Computed values

triclinic RbBi2Br7 (space group P-1) by r2SCAN+rVV10 -> magnetization M 0.00 μ_B/atom
tetragonal Bi2Te (space group P4/nmm) by r2SCAN+D4 -> magnetization M 0.00 μ_B/atom
K3Re2P4 (space group Cm) by r2SCAN+rVV10 -> magnetization M 0.00 μ_B/atom
RhHgCd (space group Pmmm) by r²SCAN -> magnetization M 0.00 μ_B/atom
CaC2-type BaO2 by r2SCAN+rVV10 -> magnetization M 0.00 μ_B/atom
Li3Pt2Ag (space group P-3m1) by r²SCAN -> magnetization M 0.00 μ_B/atom
tetragonal Mg2NiPtSb2 (space group P-4m2) by r2SCAN+rVV10 -> magnetization M 0.00 μ_B/atom
tetragonal Sr2PdH4 (space group I4/mmm) by r²SCAN -> magnetization M 0.00 μ_B/atom
tetragonal Li2SrZrF8 (space group I-4) by r²SCAN -> magnetization M 0.00 μ_B/atom
monoclinic Mg2WRe2O12 (space group P2_1/c) by r²SCAN -> magnetization M 0.00 μ_B/atom
monoclinic Sr2BiSbO6 (space group P2_1/c) by r²SCAN -> magnetization M 0.00 μ_B/atom
hexagonal La2Ir2I (space group P-6m2) by r2SCAN+rVV10 -> magnetization M 0.00 μ_B/atom